α-Al2O3 (R-3c), C on O's site next to interstitial Cu, charge 0, spin 1/2, about C1 symmetry, nucleus: Cu with 1 C at 1.91 Å, 5 O at 2.04 to 2.10 Å and 2 Al at 2.21 to 2.23 Å, part of the defect and with the most spin
functional: r2SCAN on HSE06 geometries
remark: transition-metal guests' couplings missed their lab check; much of the isotropic part may be the PAW potential's error; the orbital term is left out, and may be large
isotropic ⁶³Cu hyperfine coupling a: 522 MHz

wurtzite ZnO (P63mc), Cu on Zn's site next to S on O's site, charge +1, spin 1, about Cs symmetry, nucleus: Cu with 3 O at 1.88 to 1.90 Å and 1 S at 2.24 Å, part of the defect and with the most spin
functional: HSE06
remark: transition-metal guests' couplings missed their lab check; much of the isotropic part may be the PAW potential's error; the orbital term is left out, and may be large
isotropic ⁶³Cu hyperfine coupling a: -248 MHz

monoclinic HfO2 (No. 14), Cu interstitial adjacent to In replacing Hf (Cu_{i}–In_{Hf}), charge +1, spin 1/2, about C1 symmetry, nucleus: Cu with 4 O at 1.90 to 1.93 Å, 1 In at 2.51 Å and 1 Hf at 2.58 Å, part of the defect and with the most spin
functional: PBEsol on HSE06 geometries
remark: transition-metal guests' couplings missed their lab check; much of the isotropic part may be the PAW potential's error; the orbital term is left out, and may be large
isotropic ⁶³Cu hyperfine coupling a: -235 MHz